PBE0-D3(BJ)/SMD//B3LYP-D4 with no outer waters and a literature proton hydration energy predicts that the reaction [Ru(C₂HO₄)(H₂O)₅]²⁺ ⇌ [Ru(C₂O₄)(H₂O)₄]⁺ + H₂O + H⁺ in aqueous solution (ligand, in any protonation state: oxalate) (remark: the same calculation in ωB97M-V/SMD missed its lab check; the method's mean absolute error on like measurements is 4.1 log units) has an acid ionization constant (pK_a) at 25 °C of -8.0. harmonic transition-state theory on optB88-vdW//rev-vdW-DF2 gives the IrF₅ + AlH₃F → IrHF₅ + AlH₂F reaction with all species adsorbed on Al/Ir-terminated IrAl(110) (remark: the same calculation in rev-vdW-DF2 missed its lab check on barriers; only an estimate, as no saddle converged) a log10 of the forward rate constant in s⁻¹ at 200 °C, per site at unit coverages of 1.6, a log10 of the forward rate constant in s⁻¹ at 300 °C, per site at unit coverages of 3.5 and a log10 of the forward rate constant in s⁻¹ at 400 °C, per site at unit coverages of 4.9. HSE06 on r2SCAN geometries gives the I_1 stacking fault on (0001) in indium nitride InN in P6₃mc, hexagonal (2% in-plane biaxial compression, periodic images 49 Å apart) (remark: not checked against measurements) a theoretical BGN of 0.020 eV, a valence band maximum relative to that of the perfect crystal of 0.009 eV, a conduction-band-edge shift with respect to the defect-free crystal, ΔE_CBM of -0.011 eV and a theoretical band gap of the perfect crystal of 0.671 eV. HSE06 + Boltzmann transport with a constant mean free path gives the Ca-Au compound CaAu in Cmcm, orthorhombic (at the r2SCAN equilibrium geometry, lattice constants ordered a < c < b) (remark: the same calculation in r2SCAN missed its lab check) a single-band carrier concentration at 295 K from the absolute value of the mean R_H of 19.6 ×10²² cm⁻³ and a Hall mobility μ_H at 295 K per nanometer of mean free path of 0.225 cm²/Vs. DFT-HSE06 gives the N-for-O substitution in amorphous Ga-Zn oxide with 1 Ga to every 1 Zn (O site, d(Ga–O) = 1.80, 1.83 Å and d(Zn–O) = 1.95 Å in the defect-free cell) (remark: a learned potential made the glass; not checked against measurements, and a related check on crystals missed; a single hole may be bound too weakly; one site in one model) a (1+/0) charge transition level below the CBM of 1.38 eV, a (0/1-) charge transition level below the CBM of 0.79 eV, a (1+/0) charge transition level above the VBM of 1.59 eV and a (0/1-) charge transition level above the VBM of 2.18 eV. r2SCAN-D4/SMD//B3LYP-D4 gives Si–Ge bond oxidation by peracetic acid (PAA) in water for the Si(OSiH₃)₂(GeH₃)-GeH₃ cluster model of SiGe beneath its native oxide (stepwise oxidative pathway, 1 M etchant, 3 added explicit waters) (remark: this method missed its lab check; ωB97M-V's barriers for Ge and SiGe are far above those from measured etch rates) a free energy of activation ΔG_act (25 °C, max. rise from reactants or any prior minimum) of 55.8 kJ/mol and a log10 k (Eyring, per bond, k in s⁻¹, 25 °C, 1 M etchant) of 3.0. DFT-PBEsol gives Ti on Co's site in CoSi in P213 (remark: it's magnetic in only some functionals) a Ti defect site moment along the supercell's total magnetic moment of 0.00 μ_B. r2SCAN + a Boltzmann size-effect model predicts that CsCl-type PdCu (grain-boundary-free, perfectly rough surfaces (p = 0), orientationally averaged) (remark: not checked against measurements; its bulk resistivity comes from a calculation that missed its lab check) has an electrical resistivity at T = 295 K for a square cross-section interconnect line with 5 nm width of 23.7 μΩ-cm, an electrical resistivity at T = 295 K for a square cross-section interconnect line with 10 nm width of 13.9 μΩ-cm, an electrical resistivity at T = 295 K for a square cross-section interconnect line with 20 nm width of 8.87 μΩ-cm and an electrical resistivity at T = 295 K for a square cross-section interconnect line with 50 nm width of 5.73 μΩ-cm. PW6B95-D3(BJ)//ωB97X-D3(BJ) gives the reactant complex of the gas-phase reaction Si(CH3)3(N(CH3)2) + Si(OH)2(OSiH3)2 → Si(CH3)3(OSi(OH)(OSiH3)2) + HN(CH3)2 (singlet; second reactant: a molecular model of a geminal silanol; surface modeled: silica) (remark: not checked against measurements) an enthalpy minus the summed enthalpies of the isolated reactants, all at 298 K of -48.2 kJ/mol. HSE06 ΔSCF on r2SCAN geometries gives N on Ge's site next to P on Ge's site in diamond-cubic Ge in Fd-3m (at the measured lattice, charge 0, atom: N with 3 Ge at 1.94 Å, part of the defect) (remark: such values missed their lab check; one k-point can split like atoms by about 0.3 eV) a N 1s core-level binding energy shift relative to substitutional N on the Ge site in charge state -1 of 0.31 eV. transition-state theory on ωB97M(2)//PBE0-D3(BJ) predicts that the gas-phase reaction Ir(EtCp)(CO)2 + NH3 → Ir(NH2)(CO)2 + EtCpH (remark: not checked against measurements; the saddle lies below the separated products; the barrier from the reactants' complex may be much higher) has a log10(k_obs/s⁻¹) under pseudo-first-order conditions, 100 Pa co-reactant, 200 °C of -12.5, a log10(k_obs/s⁻¹) under pseudo-first-order conditions, 100 Pa co-reactant, 300 °C of -10.0 and a log10(k_obs/s⁻¹) under pseudo-first-order conditions, 100 Pa co-reactant, 400 °C of -8.2. ωB97M-V//ωB97X-D3(BJ) gives the reaction MgO⁻(g) → Mg(g) + O⁻(g) (remark: not checked against measurements) an E_diss at 0 K of 2.30 eV.